AuMnSc₂C [P4/mmm], under 4 GPa pressure
functional: LDA
remark: not the ground state
magnetization M: 0.32 μB/atom

ordered RuNiGe₀.₅Si₀.₅ [P4mm]
functional: PBEsol
magnetization M: 0.23 μB/atom

CoPdFe₂Mn₂ [P2/m]
functional: r²SCAN
magnetization M: 2.58 μB/atom

full-Heusler SnCo₂Sc, biaxially strained by +3% in the (001) plane, cell otherwise fixed
functional: r2SCAN+rVV10
magnetization M: 0.34 μB/atom
experimental value: unstrained SnCo2Sc (Fm-3m): saturation moment per atom 0.255 μB (at 4.2 or 5 K)